tetragonal Ti3CuAl2 (space group #123)
functional: MACE-MPA-0 (machine-learned potential)
remark: without LO-TO splitting
highest Γ-point phonon frequency: 302 cm-1